Computed values

According to DFT-r2SCAN, a Fe dopant on a Zr site in lead(II) zirconate (space group Pbam) has a nearest-neighbour distance dNN of Fe (neighbour: O), charge -1 of 1.94 Å, a distance of the Fe atom from the lattice site, charge -1 of 0.10 Å, a nearest-neighbour distance dNN of Fe (neighbour: O), charge -2 of 2.00 Å, a distance of the Fe atom from the lattice site, charge -2 of 0.09 Å, a nearest-neighbour distance dNN of Fe (neighbour: O), charge -3 of 1.93 Å and a distance of the Fe atom from the lattice site, charge -3 of 0.72 Å.